Task: estimate the DFT (r2SCAN) result for N on C's site at the perfect screw dislocation in SiC in F-43m (Burgers vector 1/2⟨110⟩, line along ⟨110⟩, core structure: glide set, reconstructed with a double period, one defect per 12.3 Å of line).
Answer: nearest-neighbor distance of N in bulk, q = +1 1.91 Å and Löwdin atomic charge on N in the bulk (q = +1) -0.86 e